Calculated properties

| compound | space group | method | remark | absorption threshold for vertical transitions at α = 1 μm⁻¹ [eV] | calculated absorption onset relative to the band gap [eV] | absorption threshold for vertical transitions at α = 10 μm⁻¹ [eV] | absorption coefficient at 589 nm from direct transitions [per μm] | ideal solar cell efficiency η (thickness L = 0.5 μm, direct absorption) [%] |
|---|---|---|---|---|---|---|---|---|
| Ba$_3$AgF$_7$ | Cmcm | r2SCAN shifted to the HSE06 gap | - | 5.71 | 0.95 | 7.63 | 0.00 | 0.0 |
| Cs4U(SCN)8 | P4/n | r2SCAN+rVV10 shifted to the HSE06 gap | - | 2.96 | 0.02 | 4.17 | 0.00 | 1.6 |
| NaAcP2S6 | P-1 | r2SCAN shifted to the HSE06 gap | - | 4.08 | 0.18 | 4.47 | 0.00 | 0.0 |
| K2SnS4 | C2/m | r2SCAN+rVV10 shifted to the HSE06 gap | - | 2.88 | 0.14 | 3.80 | 0.00 | 5.4 |
| RbTiSbO$_4$ | P2$_1$/m | r2SCAN shifted to the HSE06 gap | - | 4.38 | 0.22 | 4.39 | 0.00 | 0.0 |
| Rb$_2$Tl$_2$PbCl$_6$ | C2/m | r2SCAN+rVV10 shifted to the HSE06 gap | - | 4.30 | 0.13 | 4.61 | 0.00 | 0.0 |
| Rb$_2$TmYS$_4$ | P2/m | r2SCAN+rVV10 shifted to the HSE06 gap | 4f levels left out | 3.93 | 0.69 | 4.00 | 0.00 | 0.1 |
| LaFeTeO$_6$ | P$\bar{3}$1c | r2SCAN+U shifted to the HSE06 gap | - | 3.86 | 0.08 | 4.80 | 0.00 | 0.1 |
| SrFe$_2$O$_4$ | P2$_1$/m | r2SCAN+U shifted to the HSE06 gap | - | 3.44 | 0.52 | 3.75 | 0.00 | 2.2 |
| CsRbTlF3 | P21/m | r2SCAN shifted to the HSE06 gap | - | 4.82 | 0.48 | 4.91 | 0.00 | 0.0 |
| ScWReO8 | P3m1 | r2SCAN+rVV10 shifted to the HSE06 gap | - | 4.81 | 0.10 | 5.41 | 0.00 | 0.0 |
| NaCd$_2$MoF$_8$ | Cmmm | r2SCAN+U shifted to the HSE06 gap | - | 5.58 | 2.59 | 6.68 | 0.00 | 0.2 |
| HfTaMoO$_6$ | P$\bar{3}$1c | r2SCAN+U shifted to the HSE06 gap | - | 3.10 | 0.07 | 3.37 | 0.00 | 3.4 |
| CsSr$_2$BiO$_5$ | Immm | r2SCAN shifted to the HSE06 gap | - | 3.43 | 0.66 | 3.84 | 0.00 | 2.1 |
| K$_3$AuH$_2$ | P2$_1$/m | r2SCAN+rVV10 shifted to the HSE06 gap | - | 3.03 | 0.11 | 3.05 | 0.00 | 4.1 |
| K$_2$Li$_2$TeSe | P4mm | r2SCAN+rVV10 shifted to the HSE06 gap | - | 3.37 | 0.05 | 4.19 | 0.00 | 1.8 |